Calculated properties

When ordered Hg$_{0.4}$Zn$_{0.6}$Se$_{0.8}$Te$_{0.2}$ (space group R3m) (pressurized to 2 GPa) is calculated with r²SCAN, the dilatation ΔV/V is -3.338 %.
When Co1 P1 S1 (space group Pmn2$_1$) (+2% axial strain in the [100] direction) is calculated with PET-OMat-S (machine-learned potential), the lowest zone-center optical phonon frequency (negative if imaginary) is 186.8 cm^-1.
When S1 Se1 Si1 (space group I2$_1$2$_1$2$_1$) is calculated with HSE (remark: doubtful: it includes the strain energy of another functional's geometry), the enthalpy of mixing ΔH$_{mix}$ from the I-42d end members SiS$_2$ and SiSe$_2$ is 7.055 meV atom⁻¹.
We ran GGA-PBEsol on ordered Mg$_{0.5}$Cd$_{0.5}$O (space group I-42d) and found that its second-order elastic constant C$_{33}$ is 123.6 GPa, its second-order elastic constant C$_{44}$ is 50.15 GPa, its VRH Poisson's ratio is 0.377, its v$_L$ (polycrystal) is 5.465 km/s, its polycrystalline shear wave velocity is 2.426 km/s and its elastic Debye temperature θ$_D$ is 339.7 K.
When La2 O5 S2 Zr2 (space group I4/mmm) (pressurized to 6 GPa) is calculated with PET-MAD-S 1.6 (machine-learned potential) (remark: without LO-TO splitting), the highest optical phonon frequency at Γ is 859 cm^-1.
We ran HSE on InGa2Zn (space group P4/mmm) (on the lattice of InGa2Sn) and found that its average DOS within approximately ±0.2 eV of the Fermi level is 0.398 states/eV per atom.
When Cd1 I4 Li2 (space group C2/m) is calculated with r²SCAN, the E$_f$ is -1.21 eV/atom.
We ran r²SCAN on Au1 Ga1 Zr1 (space group F-43m) and found that its average electron effective mass is 0.45 m₀.